Computed values

We ran r2SCAN+rVV10 on ZnRbBrCl2 [P21/m] and found that its valence-band hole effective mass at an angle of 2° to a is 1.4 mₑ, its hole effective mass m_h* at 2° from the (001) normal is 6.7 mₑ and its b-axis hole mass m_h,b is 8.2 mₑ.
We ran r2SCAN+rVV10 on Cu2CrTe4 [I-42m] and found that its tellurium 5p occupation number per atom is 4.4 and its tellurium 5p band centre (filled states only, Fermi level at zero) is -2.62 eV.
We ran r2SCAN+rVV10 on Ge5AsTe4 [I4/mmm] and found that its D(E_F) is 0.41 per eV per atom.
We ran r2SCAN+rVV10 on Ba3GaSb3 [Pnma] and found that its average Bader charge of Ba is 1.29 e, its average Bader charge of Ga is 0.19 e and its average Bader charge of Sb is -1.35 e.